When monoclinic silver lead bromide (Ag2PbBr4) (C2/m) is calculated with DFT-LDA, the calculated direct gap Eg,dir is 2.473 eV.

We ran GGA-PBEsol on a slab cut parallel to the (001) plane of intermetallic Sr2Sn (thickness ≈ 10 Å) and found that its calculated energy gap is 0.22 eV.

When the (010) surface of monoclinic iridium palladium silicide (IrPdSi2) (P21/m) (5.3 Å slab) is calculated with mBEEF, the surface energy per unit area is 1.91 J/m2.

We ran HSE06 hybrid DFT on orthorhombic calcium vanadium oxide (Ca2VO3) (Immm) and found that its calculated widest DOS gap near the Fermi level EF is 3.530 eV, its calculated occupied-unoccupied gap is 3.530 eV and its highest spin moment of any atom is 2.399 μB.

We ran r2SCAN+SOC on the (001) tetragonal intermetallic VAu3 surface (P4/nmm) (13.3 Å slab) and found that its electronic DOS in a window of about ±0.2 eV centered on the Fermi energy is 0.700 states/eV per atom.

We ran r2SCAN+SOC on orthorhombic intermetallic PtAg2Hg2Cu3 (Pmmm) (remark: doubtful: it includes the strain energy of another functional's geometry) and found that its formation enthalpy is 0.05 eV per atom.

When a slab cut parallel to the (100) plane of lead cadmium telluride (Pb4CdTe5) (thickness ≈ 8 Å, indexed as {322} in the underlying cubic cell, Se substituted for the outermost Te) is calculated with r2SCAN meta-GGA, the calculated direct gap Eg,dir is 0.855 eV.

We ran r2SCAN meta-GGA on a neutral Au-on-Si antisite (3-fold site) in orthorhombic yttrium gold silicide (Y3Au4Si4) (Immm) (calculated in a cell of 33 atoms) and found that its electronic DOS in a window of about ±0.4 eV centered on the Fermi energy is 0.382 states/eV per atom.